First-principles data

formula  symmetry  functional  bulk modulus [GPa]
Ta2Nb7  C2/m  PET-MAD-S 1.6 (machine-learned potential)  111